Simulation summary

r²SCAN gives potassium palladium telluride (K2PdTe2) [#36] a density of 4.33 g/cm³, an energy above competing phases of 14 meV/atom and a cohesive energy of 3.00 eV/atom.